Computed values

Compound	Symmetry	System	Functional	Remark	Result	expt.
bismuth oxide fluoride	-	sheet	SevenNet-0 (machine-learned potential)	-	average in-plane Young's modulus Y2D 84.07 N/m	-
CAtN	R3m, no. 160	-	r2SCAN+D3(BJ)	-	ΔHf 0.4 eV/atom	-
Al3Cr4Hf	P4/mmm, no. 123	keeping the TaCr4Al3 lattice	HSE06 hybrid DFT	-	total magnetic moment per atom 1.4 μB/atom	-
scandium oxybromide	Pmmn, no. 59	-	HSE06+D3(BJ)	doubtful	hole eff. mass (directional harmonic avg.) 1.517 m_0	-
Al2GaN2As	P3m1, no. 156	-	HSE12s	-	computed E_gap 0.0 eV	-
GaAlFe2Cr4	Pmmn, no. 59	-2% equibiaxial strain in (010)	r2SCAN meta-GGA	-	mean density of states in a window of roughly ±0.4 eV centred on EF 0.701 states/eV per atom; half-trace of the in-plane stress tensor (compression negative) -10.84 GPa	-
CuCaAsF	P4/nmm, no. 129	uniaxial [100] strain of -0.5%	PET-OMat-S (machine-learned potential)	-	energy relative to the unstrained structure 0.148 meV/atom; tension-positive uniaxial stress -0.370 GPa	-
Hf3TaSn2	P-3m1	on the lattice of Ti3TaSn2	PET-OMAD-S (machine-learned potential)	-	bulk modulus B 220 GPa	-
Al5Ni2Co2Ru	R3m, no. 160	-	HSEsol	-	computed E_gap 0.0 eV	-
Sn2Pb2MgS5	R3m, no. 160	-	revTPSS	-	mean density of states in a window of roughly ±0.2 eV centred on EF 0.020 states/eV per atom	-
Na3Mn2BiO6	C2	+1.5% biaxial strain in the (001) plane	EV93	-	total magnetic moment per atom 0.0 μB/atom	-
Sn3PbO8	Pm	-	SCAN+rVV10	-	median of the energy distribution of optical transitions 7.617 eV	-
perovskite strontium ferrate(IV)	-	-	PBEsol+DMFT	-	largest persistent d-electron local moment in the paramagnet 3.710 μ_B; max. instantaneous d moment 3.877 μ_B	-
Pt2Co	I4/mmm, no. 139	-	MACE-MPA-0 (machine-learned potential)	-	mean atomic volume 14 Å^3/atom	-
In2CuAg2	I4/mmm, no. 139	-	DFT (PBEsol)	without LO-TO splitting	highest Γ-point phonon frequency 172 cm-1	-
CdMgRb2F6	Fm-3m, no. 225	-1% equibiaxial strain in (001)	SevenNet-l3i5+D3(BJ) (machine-learned potential)	-	energy relative to the unstrained structure 1.345 meV/atom; half-trace of the in-plane stress tensor (compression negative) -1.419 GPa	-
RhIrCr2Zr4	P4/mmm, no. 123	-	DFT-LDA	-	mean density of states in a window of roughly ±0.2 eV centred on EF 0.851 states/eV per atom; DOS spin polarization near EF -30.80 %; maximum site-projected spin moment 0.924 μ_B	-
AlGa2B2P5	R3m, no. 160	uniaxial [0001] strain of +1%	DFT (PBEsol)	-	CBM effective mass 0.39 m_0	-
SnInCa	P63/mmc, no. 194	under 0.5 GPa pressure	DFT (PBEsol)	-	mean atomic volume 26 Å^3/atom	-
Cr8TaZr3	R3m, no. 160	-	HISS	-	computed E_gap 0.0 eV	-
AgCdF3	Pm-3m	-	DFT (PBEsol)	-	computed minimum vertical band gap 2.212 eV	-
GaCd2AgS4	Pmn21, no. 31	uniaxial [001] strain of -1.2%	HSE12s	-	computed minimum vertical band gap 2.405 eV	unstrained GaCd2AgS4 (orthorhombic, Pmn21): optical gap = 2.15 eV (300 K)
SnGaPt6	Fm-3m, no. 225	under 3 GPa pressure	r2SCAN meta-GGA	-	computed E_gap 0.0 eV	-
Cu6Co3TiZr2	Fmmm, no. 69	+1.6% equibiaxial strain in (001)	HISS	-	mean density of states in a window of roughly ±0.4 eV centred on EF 0.236 states/eV per atom	-